When Co6MgSi4Ge2 [#156] is calculated with GGA-PBEsol (remark: doubtful: the cell and its end members may not have kept one structure), the enthalpy of mixing ΔH_mix from the P6/mmm end members MgCo6Ge6 and MgCo6Si6 is 0.276 meV atom⁻¹.
When Co6MgSi2Ge4 [#187] is calculated with LDA (remark: doubtful: it includes the strain energy of another functional's geometry), the enthalpy of mixing ΔH_mix from the P6/mmm end members MgCo6Ge6 and MgCo6Si6 is -0.677 meV atom⁻¹.